Simulation summary

[LDA] VBr2 (P-3m1) (remark: not the ground state): polycrystalline shear modulus in the Voigt-Reuss-Hill approximation = 16.01 GPa, Hill-averaged Young's modulus = 40.79 GPa, C11 = 82.18 GPa, C12 = 24.24 GPa, C13 = 14.85 GPa, C33 = 31.39 GPa
[PET-MAD-S 1.6 (machine-learned potential)] HfNbCN (P4/mmm): polycrystalline shear modulus in the Voigt-Reuss-Hill approximation = 148.4 GPa, Hill-averaged Young's modulus = 371.6 GPa, C11 = 458.8 GPa, C12 = 215.8 GPa, C13 = 91.60 GPa, C33 = 529.7 GPa